First-principles data

At the transition-state theory on rev-vdW-DF2//r2SCAN+rVV10 (no better than guessing on published processes) level, the initial uptake of tetrakis(dimethylamido)hafnium after the inhibitor acetylacetone (enol) (100 Pa; a full layer wherever it stays) on clean Mo(110) compared with amorphous HfO2 with an OH density of 6.7 nm⁻² (precursor supplied at 10 Pa) (remark: this method missed its lab check on sticking probabilities; first steps on ideal surfaces, not a film's selectivity; one patch of a glass that a learned potential made; the limits are for a further step that takes 1 s or no time; this approach missed its lab check on selectivity; uptake on HfO2 may be too low; uptake on Mo(110) may be too high) shows a lower limit of the common logarithm of the Mo(110)-to-HfO2 uptake-rate ratio at 150 °C of -11.7, a lower limit of the common logarithm of the Mo(110)-to-HfO2 uptake-rate ratio at 250 °C of -9.4, a log10(uptake rate on Mo(110) / uptake rate on HfO2) at 150 °C, upper limit of -5.5 and a log10(uptake rate on Mo(110) / uptake rate on HfO2) at 250 °C, upper limit of -1.7.